Simulation summary

Calculations on CoAuInSb [P2/m] with PBEsol+DMFT yield a maximum PM-phase persistent d-shell moment of 0.264 Bohr magnetons, a max. instantaneous d moment of 1.430 Bohr magnetons and a quasiparticle mass enhancement factor m*/mb of 1.403. Calculations on güggenite (MgCu2O3) (+6.75% shear, axes [001] and [010]) with PBEsol+DMFT yield a maximum PM-phase persistent d-shell moment of 0.859 Bohr magnetons and a max. instantaneous d moment of 0.938 Bohr magnetons. With PBEsol+DMFT, we obtain for monoclinic Fe2Pd3Ni3 [Pm, monoclinic] ((001) in-plane biaxial strain of -0.75%) a maximum PM-phase persistent d-shell moment of 2.484 Bohr magnetons and a max. instantaneous d moment of 2.746 Bohr magnetons. Calculations on Fe2Pt5Zn [I4/mmm] (on the lattice of Fe2Ni5Zn) with PBEsol+DMFT yield a maximum PM-phase persistent d-shell moment of 0.951 Bohr magnetons, a max. instantaneous d moment of 1.940 Bohr magnetons and a quasiparticle mass enhancement factor m*/mb of 1.790. With PBEsol+DMFT, we obtain for cubic ZrCo2Ga [Fm-3m, cubic] (keeping the ZrPd2Ga lattice) a maximum PM-phase persistent d-shell moment of 0.644 Bohr magnetons, a max. instantaneous d moment of 1.546 Bohr magnetons and a quasiparticle mass enhancement factor m*/mb of 2.492. Calculations on tetragonal TiCoNiAl [P4222, tetragonal] with PBEsol+DMFT yield a maximum PM-phase persistent d-shell moment of 0.188 Bohr magnetons, a max. instantaneous d moment of 1.601 Bohr magnetons and a quasiparticle mass enhancement factor m*/mb of 1.313. With PBEsol+DMFT, we obtain for cubic Ti3PbO [Pm-3m, cubic] a maximum PM-phase persistent d-shell moment of 0.616 Bohr magnetons, a max. instantaneous d moment of 1.722 Bohr magnetons and a quasiparticle mass enhancement factor m*/mb of 1.700. Calculations on monoclinic Hf4ZrTi3O4 [Cm, monoclinic] (biaxially strained by +1.6% in the (010) plane, cell otherwise fixed) with PBEsol+DMFT yield a maximum PM-phase persistent d-shell moment of 0.111 Bohr magnetons, a max. instantaneous d moment of 1.552 Bohr magnetons and a quasiparticle mass enhancement factor m*/mb of 1.122.